Compound & Space group & Method & Remark & Energy of mixing from PtSiS3 and PtSiO3 in the C2/m structure [meV/atom] \\
\hline
Pt2Si2S3O3 & Cm, #8 & r2SCAN+rVV10 & doubtful: the cell and its end members may not have kept one structure & 7.208 \\